First-principles data

6H-carborundum (No. 186), initially P63mc
functional: GFN1-xTB (tight binding)
energy relative to the P3m1 structure: 2.01 meV/atom